Within a mean-field microkinetic model on rev-vdW-DF2 (worse than guessing on published processes), thermal ALD of iridium from (ethylcyclopentadienyl)(1,5-cyclooctadiene)iridium and NH₃ on Ir(211) (doses: 10 Pa for 2 s then 100 Pa for 10 s, with 5 s purges, cod: 1,5-cyclooctadiene) (remark: this model missed its lab check; every site acts as a step edge in the model; the precursor already loosens a ligand as it lands; the model has no sink for the precursor's carbon, so any that stays limits growth; self-limited growth) is found to have a net Ir growth per cycle (400 °C) of 1.3 atoms/nm².